Computed values

crystal  space group  case  method  remark  computed bandgap energy [eV]
trigonal Cd₂HgS₂Se  P3m1, no. 156  (0001) biaxial strain, ε = -0.8%  GGA-PBEsol  doubtful: the gap is so narrow that the bands may be crossed or inverted  0.07
orthorhombic AuCl₃CsCu  Ama2, no. 40  -1.6% uniaxial strain parallel to [100]  GGA-PBE  -  1.09
trigonal F₆TiTl₂  P3̄m1, no. 164  lattice parameters set to Cs₂TiF₆ values  GGA-PBEsol  -  4.19
monoclinic PdSi₄Ti₂Zr  Pm, no. 6  +3% uniaxial strain parallel to [010]  GGA-PBEsol  -  0.00